First-principles data

amorphous InGaZnO4 quenched at 270 K/ps, In atom (bonded to 5 O; 3.58 Å from the defect) at an O vacancy holding one H (charge -1; as H on metal; the missing O was bonded to 2 In and 1 Ga; nearest metals In at 1.8 Å, Ga at 2.1 Å, In at 2.4 Å, In at 3.5 Å and Ga at 3.5 Å); r2SCAN (remark: not checked against measurements; a learned potential made the glass; it may ionize in a larger cell; metals trap two of the electrons, and in HSE06 such forms are almost never as stable as charge +1; without the cell's charged background, about 0.2 eV higher per unit of positive charge; with the core hole its sign may differ); In 1s XPS binding energy shift (initial-state approximation) referenced to the mean of all In sites in the defect-free film: -0.18 eV; ΔE_B(In 1s, initial state) with respect to the same site in the defect-free cell: -0.16 eV